With HISS, we obtain for MgSc₄Zr (P4/mmm) a volume per atom of 24.5 Å³/atom.
With evGW@r2SCAN, we obtain for In₃GaAl₂Sb₆ (P-4m2) a calculated energy band gap of 1.06 eV.
Calculations on La2Al2TeSe3 (Pm) with PET-OMAD-S (machine-learned potential) yield a Voigt–Reuss–Hill shear modulus of 30.86 GPa, a Young's modulus (Voigt–Reuss–Hill average) of 77.76 GPa, a Voigt-Reuss-Hill Poisson ratio ν_VRH of 0.260, a longitudinal sound velocity vl (polycrystalline) of 4.047 km/s, a transverse sound velocity vt of the polycrystalline aggregate of 2.305 km/s and a θD from the mean sound velocity of 261.3 K.
Calculations on Cu2Bi2O2SSe (P4mm) with r2SCAN+D3(BJ) yield a CBM effective mass of 0.27 m0.
With PET-OMat-S (machine-learned potential), we obtain for MoVIr₂ (P4/mmm) an elastic stiffness c44 of 177.2 GPa, a Voigt-Reuss-Hill Poisson ratio ν_VRH of 0.276, a longitudinal sound velocity vl (polycrystalline) of 5.515 km/s, a transverse sound velocity vt of the polycrystalline aggregate of 3.066 km/s and a θD from the mean sound velocity of 417.4 K.
Calculations on Ti₂TeSe₅ (Pm) with rVV10 yield a volume per atom of 23.7 Å³/atom.
Calculations on Mg₃GeTe₄ (I-42m) with WC yield a ΔHf of -0.55 eV atom⁻¹.
With DFT-PBEsol, we obtain for LaPdGa (Imm2) a volume per atom of 21.1 Å³/atom.